Simulation summary

Calculations on Ag5NiSn2 (Pmmn) with PET-OMat-S (machine-learned potential) yield a VRH shear modulus G of 11.98 GPa and a Young's modulus (Voigt–Reuss–Hill average) of 34.23 GPa.
Calculations on ZrNb3Si4 (Pm) with DFT-PBE yield a theoretical density of 6.241 g/cm^3, an average nearest-neighbor distance of 2.537 angstrom, an a-axis lattice constant of 5.118 angstrom, a cell length b of 3.765 angstrom, a c lattice constant of 6.660 angstrom and an angle between the a and c axes of the conventional cell of 90.72 °.
With DFT-PBEsol, we obtain for AlIn3NSb3 (R3m) (-1.2% biaxial strain in the (0001) plane) a (0001) out-of-plane strain of 0.878 %.
Calculations on ordered AlAs0.5Sb0.5 (P-4m2) (-1% uniaxial strain along [110]) with DFT-PBE yield a lowest Γ-point phonon frequency excluding acoustic modes (imaginary reported as negative) of 79.98 cm^-1.
With DFT-PBE, we obtain for K2Zn3P2Br2 (Ima2) a mh* (harmonic average over directions) of 1.167 mₑ.
Calculations on W3MoS5Se3 (Pm) (at 6 GPa) with PBE0@PBE yield a theoretical direct band gap of 2.253 eV.
With PET-MAD-S 1.6 (machine-learned potential), we obtain for Sn6S3SeTe2 (C2/m) a bulk modulus of 37 GPa.
With optB88-vdW, we obtain for IrNi2Cu (I4/mmm) (remark: doubtful: it includes the strain energy of another functional's geometry) a configurational energy (Pmmm ordering taken as zero) of -7.452 meV/atom.
Calculations on WSnS4 (Imma) with PET-OMat-S (machine-learned potential) yield a bulk modulus of 32 GPa.
With MACE-MPA-0 (machine-learned potential), we obtain for CoNi3GeSi3 (Pm) a bulk modulus of 161 GPa.
Calculations on BaPbTi2O6 (Pmm2) (-1.6% biaxial strain in the (010) plane) with DFT-PBEsol yield a mean atomic volume of 12 Å3/atom.
With PET-MAD-S 1.6 (machine-learned potential), we obtain for an atomically thin sheet of TaSe2 (tantalum(IV) selenide) (+2% uniaxial strain in its plane, at right angles to a shortest lattice vector) a lowest Γ-point phonon frequency excluding acoustic modes (imaginary reported as negative) of 123.3 cm^-1.
Calculations on K2Sr3La2O7 (Immm) with PET-OMAD-S (machine-learned potential) yield a mean atomic volume of 18 Å3/atom.
Calculations on RuBr3 (ruthenium tribromide) (P63/mcm) with r²SCAN+rVV10 yield a DOS within ~0.2 eV of EF of 0.701 states/eV per atom.
With DFT-PBE, we obtain for NaBiO2 (R-3m) a formation enthalpy of -1.1 eV per atom.
With MACE-MPA-0 (machine-learned potential), we obtain for ordered In0.5Ga0.5As (Cm) a mean atomic volume of 27 Å3/atom.
With DFT-PBE, we obtain for rutile NbO2 (P42/mnm) a DOS within ~0.2 eV of EF of 0.516 states/eV per atom.
Calculations on ordered Cd0.25Hg0.75Te (P-43m) with Stillinger-Weber (force field) yield a mean atomic volume of 34 Å3/atom.
With DFT-r2SCAN, we obtain for TiNiZn2 (Fm-3m) (remark: doubtful: it includes the strain energy of another functional's geometry) a formation enthalpy of -0.2 eV per atom.
Calculations on HfN (hafnium(III) nitride) (F-43m) with SevenNet-0 (machine-learned potential) yield a VRH shear modulus G of 32.56 GPa, a Young's modulus (Voigt–Reuss–Hill average) of 92.22 GPa, an energy relative to the rock-salt phase of 260.7 meV/atom, a Voigt-Reuss-Hill Poisson ratio ν_VRH of 0.416, a polycrystalline P-wave velocity of 4.579 km s⁻¹ and a speed of sound (shear waves, polycrystal) of 1.736 km s⁻¹. Experiment gives HfN (Fm-3m) a Young's modulus of 420 GPa (ceramic, 298 K, 5% porosity). Experiment gives HfN (cubic, Fm-3m) a Poisson's ratio of 0.25. Experiment gives HfN (rock salt, Fm-3m) a shear modulus of 174 GPa.
With r²SCAN+D3(BJ)-ATM, we obtain for ordered Hf0.5Ti0.5O2 (Pmc21) (+0.75% biaxial strain in the (100) plane) an electron effective mass m* of 1.62 mₑ.
With DFT-PBEsol, we obtain for ordered W0.25Mo0.75 (Immm) a mean atomic volume of 15 Å3/atom.
With optB88-vdW, we obtain for Sr2TiRuO6 (P4/mmm) (+3% biaxial strain in the (001) plane) a DOS within ~0.2 eV of EF of 0.350 states/eV per atom, a ΔE vs. the undeformed cell of 21.26 meV/atom and an average of the two in-plane principal stresses (tension taken as positive) of 9.118 GPa.
With DFT-r2SCAN, we obtain for cubic ScPb2TaO6 a mean atomic volume of 13 Å3/atom.